aqueous-phase Ge–Si bond scission in the SiGe cluster model Ge(SiH3)(OH)2-SiH3 by HF in the presence of acetic acid, 3 additional explicit water molecules, 1 M preassociated etchant, associative pathway by PBE0-D3(BJ)/SMD//B3LYP-D4 (remark: this method missed its lab check; the change with temperature is unreliable; ωB97M-V's barriers for Ge and SiGe are far above those from measured etch rates) => log10 of the Eyring rate per bond in s⁻¹ (80 °C, 1 mol/L of preassociated etchant) -9.3
polar orthorhombic (Pca21) Hf0.5Zr0.5O2 with Ce on 6.25% of the cation sites, (001) film at +3% biaxial strain, one quasi-random Hf15Zr15Ce2O64 cell by GGA-PBEsol (remark: not checked against measurements) => lattice constant a 5.418 Å, lattice constant b 5.213 Å, lattice constant c 4.998 Å
(3-aminopropyl)triethoxysilane adsorbed on bare W(110), molecular adsorbate, areal density 0.67 nm⁻² by r2SCAN+rVV10 => shortest bond from adsorbate N to surface W 2.33 Å, shortest bond from adsorbate O to surface W 2.21 Å, shortest bond from adsorbate H to surface W 2.04 Å, largest change in Si-O bond length on adsorption 0.047 Å, largest change in C-O bond length on adsorption 0.044 Å, largest change in C-H bond length on adsorption 0.040 Å
c-Si, Au interstitial defect (Au_{i}), spin-polarized, total moment 0 μB at charge state +1 and 1 μB at charge state 0 by r²SCAN (remark: one charge is never the lowest (negative U); this method missed its lab check) => transition level above valence band (+1/0) 0.66 eV, transition level below conduction band (+1/0) 0.11 eV
zinc-blende Ge0.5Si0.5 (space group F-43m, no. 216), Pd replacing Si (Pd_{Si}), ordered model, charge q = 0, n_def = 1×10²⁰ cm⁻³ by r2SCAN + T-matrix and Boltzmann transport (remark: this method missed its lab check; may not be converged in the phonon mesh; rough, as its electronic state depends on the k-points; the real, disordered material conducts heat much less well; rough, as an atom is too loosely held to be harmonic) => reduction of the lattice thermal conductivity at 300 K 86 %, added thermal resistivity at 300 K 47 m K/kW
bare Pnma-NiSi(010) (shortest cell edge along b), surface Si atom (bonded to 4 Ni and Si, and to Si of the adsorbate; 0.1 Å above the adsorbate-free surface's top heavy atom) beside intact adsorbed SiH3, coverage = 0.89/nm2 by r2SCAN on r2SCAN+rVV10 geometries (remark: the thin slab distorts; the surface is metastable, as it has a lower form; at best metastable, as a reacted form is lower) => Bader charge of Si (ground state) 0.29 e, Bader charge of Si (with the core hole, counting its charge) -0.78 e
polar orthorhombic (Pca21) HfO2 with V on 6.25% of the cation sites and N on 3.12% of the anion sites, no applied stress, random alloy modelled by one Hf30V2O62N2 SQS, single-domain, axis convention: 1 the longest axis, 3 parallel to P on the fluorite-referenced branch by r²SCAN (remark: not checked against measurements) => piezoelectric constant e33 -1.49 C/m², piezoelectric constant e31 -2.87 C/m², piezoelectric constant e32 -1.82 C/m², piezoelectric constant e15 -0.54 C/m², piezoelectric constant e24 0.59 C/m²
aqueous-phase ligand exchange between [CrO2F(OH)] and HF yielding [CrO2F2] + H2O by DLPNO-CCSD(T)/CBS//B3LYP-D4 plus ωB97M-V/SMD solvation with no outer waters (remark: not checked against measurements, and ωB97M-V/SMD's mean absolute error on binding constants is 8.1 log units; a large T1 diagnostic) => log10 of the equilibrium constant at 25 °C -2.4
H-containing amorphous SiOCN (11 at.% H, simulated as Si40O40N18C10H14), one CO2 molecule, at one cell's bottleneck, in a ring of 11 Si, 1 C, 3 N and 7 O atoms, centred 2.17 Å from the nearest atom of the undisturbed glass, closest contact C to H 2.32 Å, at the transition state by r2SCAN+rVV10 (remark: the glass is a bond-switching model; for the intact gas, which may also react with the glass) => Bader charge of the molecule -0.03 e, longest bond length in the molecule 1.170 Å, largest displacement of an atom of the glass 0.15 Å, strain energy of the glass 0.06 eV
alpha-quartz SiO2 (space group P3221), P on Si's site next to S on O's site, charge -1, C1 symmetry, local vibrational mode: the 2nd highest of 2 found about its light atoms, mostly of atoms other than the defect's P, in a phonon gap by RPBE at r2SCAN's lattice (remark: its lab check passed, but had no case like this; further local modes may be missing) => harmonic wavenumber 892 cm-1
In,Ta-codoped polar orthorhombic ZrO2 (Pca2₁) with 12.5% In and 12.5% Ta on the cation sites, unstressed, one Zr24In4Ta4O64 SQS, +P to −P along the lowest unconstrained path located, 32 f.u. switched by r²SCAN (remark: not checked against measurements) => switching barrier 27.2 meV per formula unit
wurtzite-phase Al0.67Sc0.33N(0001) layer between two tantalum (110) contacts held at the same potential, 8 cation planes thick, ordered alloy with zigzag chains of the rarer cation, bcc Ta strained to fit the film, single domain by HSE06 band edges on the r2SCAN+rVV10 line-up (remark: this method missed its lab check; the electrode is strained by up to 5.2%; an interface reacted) => electron barrier (interface that the polarization points away from) 1.21 eV, electron barrier (interface that the polarization points toward) 1.31 eV, hole barrier (interface that the polarization points away from) 3.02 eV, hole barrier (interface that the polarization points toward) 2.91 eV
Te-doped GaN (P63mc, 2.08% of N sites substituted, 9.2×10²⁰ cm⁻³), periodic neutral impurities, r2SCAN lattice of the undoped host, spin-orbit coupling neglected by LAK on r2SCAN geometries (remark: the same calculation in HSE06 missed its lab check) => rise of the absorption edge (undoped host with as many electrons in rigid bands) 1.290 eV, optical effective mass (undoped host with as many electrons in rigid bands) 0.420 m_e, unscreened plasma energy (undoped host with as many electrons in rigid bands) 1.73 eV
appearance of O⁺ from gaseous MoO2F under electron impact (co-products: MoOF + 2 e⁻) by B2GP-PLYP-D3(BJ)//ωB97X-D3(BJ) (remark: not checked against measurements) => thermochemical threshold energy at 0 K 20.12 eV
the reaction CH3OH* → CH2OH* + H* on Si-terminated NbSi2(10-12) by harmonic transition-state theory on RPBE//rev-vdW-DF2 => log10 of the forward rate constant in s⁻¹ (200 °C) 0.2, log10 of the forward rate constant in s⁻¹ (300 °C) 2.3, log10 of the forward rate constant in s⁻¹ (400 °C) 3.9, log10 of the backward rate constant in s⁻¹ (300 °C, per site at unit coverages) 2.0, log10 of the reaction probability per collision from the gas (300 °C) -13.7
second intermediate in the aqueous cleavage of the Si-Si bond of SiH2(OH)-SiH2OH (a cluster model of silicon) by HF, 3 further explicit waters, etchant at 1 mol/L, associative path; at this point: with the bond broken and a new group on the center by B3LYP-D4/C-PCM => Si-Si distance (bond to the leaving group) 4.225 Å, Si-F distance (new bond) 1.629 Å, angle between the new bond and the bond to the leaving group 97 degrees